First-principles data

Q: What does HSE give for a vacancy–N defect pair (VZn–NO) in wurtzite zinc monoxide (charge 0, spin 1/2, about C1 symmetry, nucleus: Zn with 3 O at 1.96 to 1.99 Å and 1 N at 1.99 Å, 1.99 Å from the atom with the most spin) (remark: this charge is never the stable one; the isotropic part lacks core polarization)?
A: The ⁶⁷Zn A-tensor principal value closest to zero is -9.11 MHz, the ⁶⁷Zn HFC tensor eigenvalue of intermediate magnitude is -15.6 MHz and the largest-magnitude principal value of the ⁶⁷Zn hyperfine tensor is -16.8 MHz.

Q: What does HSE give for Cr on Ga's site in InGaZnO4 (P2/m) (Ga and Zn ordered in rows, charge +2, spin 1/2, about Cs symmetry, nucleus: Zn with 4 O at 1.95 to 2.02 Å, 3.31 Å from the atom with the most spin, mean of 2 alike) (remark: the isotropic part lacks core polarization)?
A: The ⁶⁷Zn A-tensor principal value closest to zero is 2.64 MHz, the ⁶⁷Zn HFC tensor eigenvalue of intermediate magnitude is 2.82 MHz and the largest-magnitude principal value of the ⁶⁷Zn hyperfine tensor is 3.46 MHz.